Task: estimate the ωB97X-D3(BJ) result for gaseous W(NO) (name: nitrosyltungsten) (remark: a ground state's spin is unsure).
Answer: W–N interatomic distance 1.762 Å

Q: What does ωB97X-D3(BJ) give for the protolytic elimination of HF from WF₆ + N₂H₄ to form W(NH₂NH)F₅ in the gas phase?
A: The length of the new tungsten–nitrogen bond in the first reaction product is 1.98 Å, the Mayer bond order (MBO) of the newly formed W–N bond in the first product is 1.60, the q_Hirshfeld(W) in product 1 is 0.84 e, the d(H–F) of the new bond in the second product is 0.93 Å and the H–F Mayer bond order in the second product (new bond) is 0.97.

Q: What does PBE0-D3(BJ) give for gaseous W(NtBu)2(OMe)2?
A: The W-N bond length (central atom to ligand) is 1.748 Å, the W-O bond length (central atom to ligand) is 1.887 Å, the q(W) of the central atom, IAO is 1.64 e and the q(W) of the central atom from Bader analysis is 2.70 e.

Task: estimate the ωB97X-D3(BJ) result for the gas-phase reaction WCl5 + cyclo[NHSiH2NHSiH2] → W(cyclo[NSiH2NHSiH2])Cl4 + HCl (second reactant: a molecular model of a silazane ring of two Si; surface modeled: silicon nitride).
Answer: length of the new tungsten–nitrogen bond in the first reaction product 1.84 Å, Mayer bond order (MBO) of the newly formed W–N bond in the first product 1.33, q_Hirshfeld(W) in product 1 0.57 e, d(H–Cl) of the new bond in the second product 1.28 Å and H–Cl Mayer bond order in the second product (new bond) 0.99